Calculated properties

Crystal & Symmetry & Case & Method & Remark & Result \\
\hline
monoclinic Sn$_{3}$Se$_{4}$ & No. 12 & (110) surface, 7.6 Å thick film & r²SCAN+D3(BJ)-ATM & - & calculated direct band gap 0.801 eV \\
tetragonal Ag$_{2}$Cu$_{3}$ & No. 139 & (001) surface, 8.7 Å thick film & r²SCAN+SOC & doubtful: it includes the strain energy of another functional's geometry & surface energy γ 1.0 J m-2 \\
Au2Zn3Sn2 & P63/mmc & Ga substituting for Au (11-fold site), 1 in 12 & PET-OMAD-S (machine-learned potential) & - & substitution energy E$_{sub}$ 1.0 eV \\
triclinic GaPO$_{2}$S$_{2}$ & No. 1 & neutral P-on-Ga antisite, relative to the pure elements, supercell of 36 atoms & r²SCAN+rVV10 & - & defect formation energy 3.1 eV \\
hexagonal ScPtGa & No. 187 & - & HSE06 & - & N(E) within ~0.4 eV of E$_{F}$ 0.434 states/eV per atom \\
trigonal NbWAlC & No. 164 & neutral missing C atom (next to 6 W), relative to the pure elements, supercell of 32 atoms & MS1 & doubtful: it includes the strain energy of another functional's geometry & defect formation energy -0.8 eV \\
hexagonal Zr$_{5}$Ga$_{4}$ & No. 193 & Hg replacing Ga (8-fold site), 1 of 16 replaced & r²SCAN+SOC & - & N(E) within ~0.4 eV of E$_{F}$ 0.840 states/eV per atom \\
triclinic PdAu$_{7}$Ag$_{4}$ & No. 2 & - & PBEsol & - & N(E) within ~0.4 eV of E$_{F}$ 0.280 states/eV per atom \\
tetragonal SrLa$_{5}$In$_{4}$ & No. 123 & (110) surface, 11.0 Å thick film & HSE06 & doubtful: it includes the strain energy of another functional's geometry & surface energy γ 0.7 J m-2 \\
tetragonal Ca$_{3}$SnSe$_{4}$ & No. 123 & (110) surface, 11.8 Å thick film & HSE06 & - & surface energy γ 0.3 J m-2 \\
monoclinic PdSnSe$_{3}$ & No. 12 & neutral missing Pd atom, 30-atom supercell & PBEsol & - & net spin magnetization integrated over the cell 0.000 Bohr magnetons; max. atomic spin moment m$_{s}$ 0.000 Bohr magnetons \\
orthorhombic MnFeNi$_{2}$ & No. 47 & (110) surface, 4.0 Å thick film & PBEsol & not the ground state; doubtful: the cells may differ in a second way, such as a distortion that only some of them made, so their differences needn't come from the stated change & net magnetic moment μ 2.0 μ_B/atom \\
tetragonal TaRuRhGa & No. 119 & Ge replacing Ga, 1 of 8 replaced & r²SCAN & - & N(E) within ~0.4 eV of E$_{F}$ 0.299 states/eV per atom \\
rhombohedral NiGaO$_{3}$ & No. 148 & (110) surface, 8.0 Å thick film & HSE03 & - & net magnetic moment μ 0.2 μ_B/atom \\
TaSnS4 & P21/m & - & r²SCAN+D3(BJ) & - & cell length a 5.861 Å; b lattice parameter 3.513 Å; unit-cell edge length c 12.44 Å \\
rhombohedral Ru$_{2}$PtNiAl$_{4}$ & No. 166 & (11$\bar{2}$0) surface, 10.5 Å thick film & r²SCAN & - & WF 4.9 eV \\